Simulation summary

formula  symmetry  system  theory  remark  magnetic moment [Bohr magnetons per atom]
RuInI6  C2  freestanding sheet, 1 ML  rev-vdW-DF2  -  0.12
MnCr2B4  Immm  -  BEEF-vdW  -  0.19
RuCoNi2 (10-10)  R-3m  d_slab = 5.9 Å  DFT-r2SCAN  -  0.97
Fe4Pt2Pd3 (1 0 0)  C2/m  d_slab = 12.0 Å  DFT-r2SCAN  -  1.65
Fe7Co2 (0001)  P-3m1  d_slab = 7.3 Å  DFT-HSE06  doubtful: the cells may be in different spin or electronic states, so their differences needn't come from the stated change  2.67
Zr3As2  -  (001)-oriented film, approximately 10 Å thick, with Ti on the outermost Zr sites  DFT-r2SCAN  -  0.17
MoFe2Al (1 1 0)  Fm-3m  d_slab = 8.2 Å  DFT-r2SCAN  not the ground state; doubtful  0.75
ZrCo2Ni4 (1 0 1)  I4/mmm  d_slab = 11.0 Å  BEEF-vdW  -  0.59